*MoO₂Cl₂ → *MoO₂Cl + *Cl on Mo(321) predosed with chlorine to 7.2 atoms nm⁻², in-plane cell area 1.11 nm² by rev-vdW-DF2 (remark: this method missed its lab check on clean surfaces' barriers; the layer rearranges into a higher form than its reference, and a lower one may exist; the saddle is mainly another motion than the bond's breaking) => transition-state energy relative to the adsorbed reactant 0.52 eV, TS energy vs. gas-phase reactant -2.88 eV
reaction Rh(EtCp)(cod)* → Rh(EtCp)* + cod* on Rh(111) precovered with 7.6 O per nm², 1.57 nm² cell, cod: 1,5-cyclooctadiene by optB88-vdW//rev-vdW-DF2 (remark: the same calculation in rev-vdW-DF2 missed its lab check on clean surfaces' barriers; includes a transfer of charge that depends on the cell, and is probably overstated; the layer has a lower arrangement that the search missed; the search may have missed a lower arrangement of the layer; the path may rise further; only an estimate, as no saddle converged) => transition-state energy relative to the adsorbed reactant 1.31 eV